Simulation summary

BiAl7Ge8O28 [P1] / an optimally tuned hybrid (PBE-based, with a spin-orbit correction) / offset of the lowest direct gap above the band gap, calculated with the optimally tuned hybrid 0.06 eV
In2Cu2SeS3 [C2] / an optimally tuned hybrid (PBE-based, with a spin-orbit correction) / offset of the lowest direct gap above the band gap, calculated with the optimally tuned hybrid 0.00 eV
anti-Ruddlesden–Popper Ca4As2O [I4/mmm] / an optimally tuned hybrid (PBE-based, with a spin-orbit correction) / offset of the lowest direct gap above the band gap, calculated with the optimally tuned hybrid 0.27 eV
θ-Al2O3 [C2/m] / an optimally tuned hybrid (PBE-based) / offset of the lowest direct gap above the band gap, calculated with the optimally tuned hybrid 0.31 eV / SR exact-exchange weight from optimal tuning 36.8 % / Wannier spread Ω of the orbital used for tuning 0.85 Å²
Zr2Ca3O7 [Cmc21] / an optimally tuned hybrid (PBE-based, with a spin-orbit correction) / offset of the lowest direct gap above the band gap, calculated with the optimally tuned hybrid 0.11 eV
HfZnN2 [P3m1] / an optimally tuned hybrid (PBE-based, with a spin-orbit correction) / offset of the lowest direct gap above the band gap, calculated with the optimally tuned hybrid 0.38 eV
Sc4C3 [I-43d] / an optimally tuned hybrid (PBE-based) / offset of the lowest direct gap above the band gap, calculated with the optimally tuned hybrid 0.00 eV / SR exact-exchange weight from optimal tuning 10.2 % / Wannier spread Ω of the orbital used for tuning 2.89 Å²
Cs2NaInF6 [Fm-3m] / an optimally tuned hybrid (PBE-based, with a spin-orbit correction) / offset of the lowest direct gap above the band gap, calculated with the optimally tuned hybrid 0.00 eV
ScRbO2 [P63/mmc] / an optimally tuned hybrid (PBE-based, with a spin-orbit correction) / offset of the lowest direct gap above the band gap, calculated with the optimally tuned hybrid 0.50 eV
CdHgS2 [P-4m2] / an optimally tuned hybrid (PBE-based, with a spin-orbit correction) / offset of the lowest direct gap above the band gap, calculated with the optimally tuned hybrid 0.00 eV
Sn3Sr14As12 [R3] / an optimally tuned hybrid (PBE-based, with a spin-orbit correction) / offset of the lowest direct gap above the band gap, calculated with the optimally tuned hybrid 0.02 eV
stannite ZnCu2SiTe4 / an optimally tuned hybrid (PBE-based, with a spin-orbit correction) / offset of the lowest direct gap above the band gap, calculated with the optimally tuned hybrid 0.11 eV
SnMgAg2Se4 [I-4] / an optimally tuned hybrid (PBE-based, with a spin-orbit correction) / offset of the lowest direct gap above the band gap, calculated with the optimally tuned hybrid 0.00 eV
InCd2AgS4 [Cm] / an optimally tuned hybrid (PBE-based, with a spin-orbit correction) / offset of the lowest direct gap above the band gap, calculated with the optimally tuned hybrid 0.00 eV
CaSrSi [Pnma] / an optimally tuned hybrid (PBE-based, with a spin-orbit correction) / offset of the lowest direct gap above the band gap, calculated with the optimally tuned hybrid 0.02 eV
perovskite holmium scandate / an optimally tuned hybrid (PBE-based) (remark: 4f levels left out) / offset of the lowest direct gap above the band gap, calculated with the optimally tuned hybrid 0.02 eV / SR exact-exchange weight from optimal tuning 27.1 % / Wannier spread Ω of the orbital used for tuning 1.20 Å²